According to SCAN, Cu2ZnPbS4 [Pmn21] has a density of states within about 0.4 eV of the Fermi energy of 0.386 states/eV per atom.
At the PBE level, Cr2CN [R-3m] (spins alternating (11-20) planes) shows a density of states within about 0.4 eV of the Fermi energy of 0.848 states/eV per atom, a largest on-site spin moment of 1.692 μ_B and an energy difference ΔE relative to the ferromagnetically initialised solution of 8.34 meV per Cr atom.
According to r2SCAN+rVV10, monoclinic TiPt3SSe7 [Pm] (+2.4% uniaxial strain parallel to [010]) has a density of states within about 0.4 eV of the Fermi energy of 0.189 states/eV per atom.
At the PBEsol level, monoclinic ordered W0.5Mo0.5GeSi [Cm] ((001)-plane biaxial strain: +1%) shows a density of states within about 0.4 eV of the Fermi energy of 0.198 states/eV per atom, a strain energy of 4.304 meV atom⁻¹ and an average in-plane stress (tensile positive) of 4.888 GPa.